Simulation summary

## P63/mmc MoSe2(0001) on Fm-3m Rb2O(111)
r2SCAN+rVV10 with HSE06 band edges results
valence band discontinuity ΔE_v (positive if higher in MoSe2): -0.102 eV
conduction band discontinuity ΔE_c (positive if higher in MoSe2): -1.45 eV

## Aea2 Si2CN4(100) on I41/a NbO2(101)
r2SCAN+rVV10 with HSE06 band edges results
valence band discontinuity ΔE_v (positive if higher in Si2CN4): -1.42 eV
conduction band discontinuity ΔE_c (positive if higher in Si2CN4): 2.83 eV

## rhombohedral B6As(10-11)/cubic Si(110) junction
r2SCAN+rVV10 with HSE06 band edges results
valence band discontinuity ΔE_v (positive if higher in B6As): -1.31 eV
conduction band discontinuity ΔE_c (positive if higher in B6As): 0.961 eV

## I4/mcm BaTe2(112) on Fm-3m BaTe(100)
r2SCAN+rVV10 with HSE06 band edges results
valence band discontinuity ΔE_v (positive if higher in BaTe2): 0.736 eV
conduction band discontinuity ΔE_c (positive if higher in BaTe2): -0.228 eV

## Fm-3m SrF2(111) on Cmcm CaSO4(100)
r2SCAN+rVV10 with HSE06 band edges results
valence band discontinuity ΔE_v (positive if higher in SrF2): -0.621 eV
conduction band discontinuity ΔE_c (positive if higher in SrF2): 0.232 eV

## rock-salt LiF(100)/cubic Si(111) junction, fit 2
r2SCAN+rVV10 with HSE06 band edges results
valence band discontinuity ΔE_v (positive if higher in LiF): -5.95 eV
conduction band discontinuity ΔE_c (positive if higher in LiF): 4.78 eV

## Fdd2 PtF4(010) on P63/mmc MoTe2(0001)
r2SCAN+rVV10 with HSE06 band edges results
valence band discontinuity ΔE_v (positive if higher in PtF4): -1.98 eV
conduction band discontinuity ΔE_c (positive if higher in PtF4): 0.118 eV

## rhombohedral MgAl2Se4(0001)/rhombohedral RbLaO2(10-11) junction, fit 2
r2SCAN+rVV10 with HSE06 band edges results
valence band discontinuity ΔE_v (positive if higher in MgAl2Se4): -0.483 eV
conduction band discontinuity ΔE_c (positive if higher in MgAl2Se4): -3.27 eV

## Fd-3m C(100) on Cmc21 Cs2Se3(010)
r2SCAN+rVV10 with HSE06 band edges results
valence band discontinuity ΔE_v (positive if higher in C): -1.35 eV
conduction band discontinuity ΔE_c (positive if higher in C): 2.32 eV

## cubic SrF2(111)/hexagonal MoTe2(0001) junction
r2SCAN+rVV10 with HSE06 band edges results
valence band discontinuity ΔE_v (positive if higher in SrF2): -4.47 eV
conduction band discontinuity ΔE_c (positive if higher in SrF2): 3.39 eV

## tetragonal SrTiN2(001)/rhombohedral RbLaS2(10-14) junction
r2SCAN+rVV10 with HSE06 band edges results
valence band discontinuity ΔE_v (positive if higher in SrTiN2): 1.14 eV
conduction band discontinuity ΔE_c (positive if higher in SrTiN2): -0.371 eV

## P-3m1 Ac2O3(01-11) on Fd-3m Si(100)
r2SCAN+rVV10 with HSE06 band edges results
valence band discontinuity ΔE_v (positive if higher in Ac2O3): -2.55 eV
conduction band discontinuity ΔE_c (positive if higher in Ac2O3): 1.21 eV

## Pna21 CdP2(110) on Cc Cu2SnS3(010)
r2SCAN+rVV10 with HSE06 band edges results
valence band discontinuity ΔE_v (positive if higher in CdP2): -0.786 eV
conduction band discontinuity ΔE_c (positive if higher in CdP2): 0.729 eV

## TiO2(112) [I4_1/amd]/cubic RuS2(100) junction
r2SCAN+rVV10 with HSE06 band edges results
valence band discontinuity ΔE_v (positive if higher in TiO2): -2.23 eV
conduction band discontinuity ΔE_c (positive if higher in TiO2): -0.390 eV

## cubic PbS(110)/cubic BaZrO3(110) junction, fit 2
r2SCAN+rVV10 with HSE06 band edges results
valence band discontinuity ΔE_v (positive if higher in PbS): 2.21 eV
conduction band discontinuity ΔE_c (positive if higher in PbS): -2.02 eV

## cubic Si(111)/rhombohedral MgTiO3(0001) junction
r2SCAN+rVV10 with HSE06 band edges results
valence band discontinuity ΔE_v (positive if higher in Si): 3.00 eV
conduction band discontinuity ΔE_c (positive if higher in Si): -1.15 eV

## cubic PbSe(111)/rhombohedral Sb2Te3(0001) junction
r2SCAN+rVV10 with HSE06 band edges results
valence band discontinuity ΔE_v (positive if higher in PbSe): 0.571 eV
conduction band discontinuity ΔE_c (positive if higher in PbSe): 0.670 eV

## orthorhombic Sr2SnS4(100)/cubic InP(110) junction
r2SCAN+rVV10 with HSE06 band edges results
valence band discontinuity ΔE_v (positive if higher in Sr2SnS4): -1.58 eV
conduction band discontinuity ΔE_c (positive if higher in Sr2SnS4): 0.622 eV

## rhombohedral CaCN2(01-12)/tetragonal HfO2(001) junction
r2SCAN+rVV10 with HSE06 band edges results
valence band discontinuity ΔE_v (positive if higher in CaCN2): 1.92 eV
conduction band discontinuity ΔE_c (positive if higher in CaCN2): 0.468 eV

## tetragonal CuAlSe2(101)/cubic BaSnO3(110) junction
r2SCAN+rVV10 with HSE06 band edges results
valence band discontinuity ΔE_v (positive if higher in CuAlSe2): 2.54 eV
conduction band discontinuity ΔE_c (positive if higher in CuAlSe2): 2.26 eV

## rhombohedral Bi2Se3(0001)/monoclinic TaON(100) junction
r2SCAN+rVV10 with HSE06 band edges results
valence band discontinuity ΔE_v (positive if higher in Bi2Se3): 1.62 eV
conduction band discontinuity ΔE_c (positive if higher in Bi2Se3): -1.24 eV

## C2/m SrBi2O4(100) on F-43m InP(110)
r2SCAN+rVV10 with HSE06 band edges results
valence band discontinuity ΔE_v (positive if higher in SrBi2O4): -1.75 eV
conduction band discontinuity ΔE_c (positive if higher in SrBi2O4): 0.406 eV

## tetragonal Bi2O2Se(103)/tetragonal AlGaAs2(100) [zincblende (110)] junction
r2SCAN+rVV10 with HSE06 band edges results
valence band discontinuity ΔE_v (positive if higher in Bi2O2Se): -0.675 eV
conduction band discontinuity ΔE_c (positive if higher in Bi2O2Se): -1.48 eV

## Pbam Bi2Al4O9(100) on Cmc21 Bi2GeO5(100), fit 2
r2SCAN+rVV10 with HSE06 band edges results
valence band discontinuity ΔE_v (positive if higher in Bi2Al4O9): 0.832 eV
conduction band discontinuity ΔE_c (positive if higher in Bi2Al4O9): 1.16 eV